cubic Y2MnS4 [No. 227] by DFT-PBEsol → mean atomic volume 23 Å³ per atom